[PW6B95-D3(BJ)//ωB97X-D3(BJ)] reactant complex of the gas-phase reaction MoH2Cp2 + Si(NH2)3 → MoHCp2 + SiH(NH2)3, doublet; second reactant: a molecular model of a K centre, which is a threefold Si with an unpaired electron; surface modeled: silicon nitride (remark: not checked against measurements): relative enthalpy ΔH at 298 K (isolated reactants taken as zero) = -108.0 kJ mol⁻¹
[harmonic transition-state theory on rev-vdW-DF2] CH3CHCH2* → CH2CHCH2* + H* step on the Si-terminated IrSi(011) slab (axes b < a < c) (remark: this method missed its lab check on barriers): log10(kf/s⁻¹) at 200 °C = 7.5, log10(kf/s⁻¹) at 300 °C = 8.6, log10(kf/s⁻¹) at 400 °C = 9.3, log10 of the reverse reaction rate per site in s⁻¹ at unit coverages and 300 °C = 6.5, log10 of the reactive sticking probability at 300 °C = -0.2
[LAK ΔSCF on r2SCAN geometries] m-HfO2(010) between two Mo(110) contacts (5.6 extra O/nm²), O atom (bonded to 2 Hf at 2.18 to 2.22 Å and 2 Mo at 2.19 to 2.25 Å; 1.7 Å into the monoclinic HfO2(010) from the electrode's outer plane) in a stack (remark: atoms' shifts narrowly missed their lab check; one small model of the interface; the oxide's binding energies are probably too high): O 1s binding energy relative to the Fermi level, calibrated to one measured line = 530.52 eV
[HSE06 on r2SCAN geometries] low-density amorphous InGaZnO4 (5.53 g/cm³), O atom (bonded to 1 In and 2 Ga at 1.86 to 2.20 Å), melt-quench model no. 1, without defects (remark: such values missed their lab check; a learned potential made the glass): electric quadrupole coupling constant C_Q of the O-17 nucleus = 4.38 MHz
[rev-vdW-DF2] AlMe2(OiPr) adsorbed on TiN(111), with a full layer of O in the places of the next N, undissociated, 1.08 molecules/nm² (remark: an idealized termination; a bond of the surface opens): shortest bond from adsorbate O to surface Ti = 1.95 Å
[r2SCAN+rVV10//rev-vdW-DF2] dissociation of SiHN(C(CH3)(NCH3))(CH3)* into SiN(C(CH3)(NCH3))(CH3)* and H* on Si-terminated NiSi2(111) (remark: not checked against measurements): reaction energy for separately adsorbed reactants and products = -0.01 eV
[DFT (r2SCAN)] SiC in F-43m, No. 216, Si_C at the Si-core Lomer edge dislocation, Burgers vector 1/2⟨110⟩, line along ⟨110⟩, glide plane (001), core structure: 5/7 ring, one defect per 12.3 Å of line (remark: not checked against measurements; the crystal between the cell's cores is strongly sheared): (+1/0) transition level above the bulk valence band maximum for the defect at the dislocation core = 0.43 eV, Fermi level above the bulk VBM at which the defect in the bulk changes between charge states +1 and 0 = 0.12 eV
[rev-vdW-DF2] unmodified copper (111), ordered monolayer of the sulfonic acid C4H10O3S (R-SO3H → RSO3* + ½ H2, R = butyl), molecular coverage 3.64 nm⁻², 1 per periodic cell (remark: this kind of calculation missed its lab check; such tilts were far too large): chain tilt angle from the surface normal = 47 °
[G0W0 from r2SCAN + r2SCAN+rVV10 relaxation energies] 3R-MoS2 in R3m, No. 160, P_i (remark: a lower state may be missing; not converged with the cell's size; not checked against measurements): acceptor ionization energy (0/-) = 0.17 eV
[B3LYP-D4/C-PCM] third TS in the Zr-O bond-breaking reaction between HF2⁻(aq) and the ZrO2 model cluster ZrF3-OZr(OH)3, 3 further explicit waters, etchant at 1 mol/L, a path on which the metal first binds the new group; at this point: 2 H transfers: internuclear distance of the scissile Zr–O bond to the leaving group = 2.063 Å, imaginary frequency (absolute value) = 575 cm^-1
[HSE06-D3//r2SCAN+rVV10] adsorbed TMA on the clean AlN (10-10) facet, undissociated, 1.08 molecules/nm² (remark: not checked against measurements; counts from the monomer, though the vapour can be largely dimers; at best metastable, as a reacted form is lower in r2SCAN+rVV10): electronic adsorption energy ΔE_ads, exothermic negative = -3.25 eV
[scalar-relativistic r2SCAN] isolated neutral Ge–I atom pair, best candidate found for the electronic ground state: highest occupied one-electron energy level at an internuclear separation of 0.7 Å = -2.59 eV, highest occupied one-electron energy level at an internuclear separation of 0.8 Å = -2.42 eV, highest occupied one-electron energy level at an internuclear separation of 0.9 Å = -2.40 eV, highest occupied one-electron energy level at an internuclear separation of 1 Å = -2.47 eV, highest occupied one-electron energy level at an internuclear separation of 1.1 Å = -2.57 eV, highest occupied one-electron energy level at an internuclear separation of 1.2 Å = -2.67 eV
[DD-r2SCAN] ordered Hf0.5Zr0.5O2 in Pc, No. 7, nearest-neighbor V_O–Ga_Hf pair, ordered phase of the alloy, minimum-energy defect configuration at each q (remark: not checked against measurements): ΔV_rel (q = +1, EF = EV) = -3.3 Å³, relaxation volume in charge state +1 with the Fermi level at the conduction band minimum = -1.2 Å³, slope of defect formation energy vs. (001) biaxial tensile strain, charge state +1, Fermi level at VBM = 103 meV/%, dE^f/dε under [100] uniaxial tension, charge state +1, EF = EV = 26 meV/%
[DFT (r2SCAN)] non-crystalline Ga2O3, O atom (bonded to 3 Ga; 3.65 Å from the defect) at interstitial H (charge +1; as a hydroxyl; nearest metals Ga at 2.3 Å, Ga at 2.6 Å, Ga at 2.7 Å, Ga at 2.8 Å and Ga at 2.9 Å) (remark: not checked against measurements; a learned potential made the glass; includes a lasting rearrangement of the glass; without the cell's charged background, about 0.2 eV higher per unit of positive charge; with the core hole its sign may differ): initial-state ΔBE(O 1s) vs. the O mean in the defect-free film = 0.09 eV, O 1s BE shift (initial state only, same atom, defective minus pristine) = 0.06 eV
[transition-state theory on optB88-vdW//r2SCAN+rVV10] amorphous Si3N4 with 4.3×10¹⁴ cm⁻² NH2 and 4.3×10¹⁴ cm⁻² NH, reaction N-H* + Mo(NtBu)2(NMe2)2 → N-Mo(NtBu)2(NMe2)* + HNMe2 (Mo(NtBu)2(NMe2)2 = bis(tert-butylimido)bis(dimethylamido)molybdenum) at a full inhibitor layer of butanal (bound by butanal → C4H8O*; 0.9 per nm²), 1.16 nm² supercell, gas pressure 10 Pa (remark: not checked against measurements; crowded by its periodic images; its edge-sharing tetrahedra may be unusually reactive; one patch of a glass that a learned potential made; the slab has a lower form; with estimated vibrations): log10 of the net rate per site in s⁻¹ at 150 °C, ignoring competing reactions = 1.5, log10 of the net rate per site in s⁻¹ at 250 °C, ignoring competing reactions = 2.2, log10 of the net rate per site in s⁻¹ at 350 °C, ignoring competing reactions = 1.2
[r2SCAN+rVV10] coherent epitaxial Al film on Rh(110), 3 ML (remark: the slab's magnetism may be an artefact): work function = 4.31 eV, d_min between first-ML atoms and substrate Rh = 2.52 Å, QTAIM (Bader) charge per atom of the first layer = 1.81 e, magnitude of the Hirshfeld spin population N↑ − N↓ per atom in the top layer = 0.00 μ_B
[r2SCAN-D4//ωB97X-D3(BJ)] the gas-phase dissociative ionization e⁻ + InF3(CO) → InF2(CO) + F⁺ + 2 e⁻ (remark: not checked against measurements): thermodynamic energy threshold E_thr at 0 K = 22.06 eV
[CCSD(T)//PBE0-D3(BJ)] gas-phase reaction PHCl2 → PCl2 + H: DH_298 (bond dissociation enthalpy) = 303.1 kJ mol⁻¹
[DD-RSH-CAM] CuAu-I Ga0.5Al0.5As, B_i, chemically ordered alloy: r_min(B–As), charge state q = +3 = 2.07 Å, r_min(B–Ga), charge state q = +1 = 1.97 Å, r_min(B–As), charge state q = -1 = 1.95 Å, r_min(B–As), charge state q = -2 = 1.99 Å
[ωB97M-V/SMD//B3LYP-D4] the aqueous cleavage of the Si-F bond of Si(OH)2F-F by water, 3 further explicit waters, in pure water, associative path (remark: this method missed its lab check; the change with temperature is unreliable): Gibbs energy of activation at 80 °C taken as the largest increase from the reactants or any preceding minimum = 56.3 kJ mol⁻¹, per-bond log10 TST rate (rate in s⁻¹) in water alone at T = 80 °C = 4.5, Gibbs energy of activation at 160 °C taken as the largest increase from the reactants or any preceding minimum = 70.3 kJ mol⁻¹, per-bond log10 TST rate (rate in s⁻¹) in water alone at T = 160 °C = 4.5
[r2SCAN on HSE06 geometries] zinc-blende BN, V_B, charge -1, spin 1, about Cs symmetry, nucleus: N with 3 B at 1.51 to 1.52 Å, with the most spin, mean of 2 alike: e²Qq/h (¹⁴N) = 1.98 MHz, ∫(ρ↑ − ρ↓) dV over the atom's Voronoi cell = 0.597 electrons
[TASK] Zn substituting for Hf near the a-HfO2/a-InGaZn4O7 interface, a-HfO2 side, 1.0 Å from interface 1, site with 5 O nearest neighbors (remark: one site in one model; the same calculation in HSE06 missed its lab check): effective correlation energy U for defect charge q = +1 = -0.18 eV, effective correlation energy U for defect charge q = 0 = 0.52 eV, effective correlation energy U for defect charge q = -1 = -0.18 eV
[r2SCAN+rVV10//rev-vdW-DF2] adsorbed CH3CH(CH3)NC(CH3)N on Co/Si-terminated CoSi(100) (remark: the same calculation in rev-vdW-DF2 missed its lab check; the slab's lower magnetic state isn't used): energy of formation from CH4(g), NH3(g) and H2(g) = 4.00 eV
[LAK + Landauer transport] Cl at the Σ11 (113)[1-10] symmetric tilt grain boundary in fcc Rh, substituting for Rh, 8.35 solute atoms per nm² (remark: the same calculation in r2SCAN missed its lab check on pure metals' clean boundaries): increase in resistance-area product over the clean boundary = 0.382 fΩ m², area-specific resistance = 0.568 fΩ m², mean electron reflectance = 57.5 %, areal Landauer conductance = 1.012 ×10¹⁵ S/m²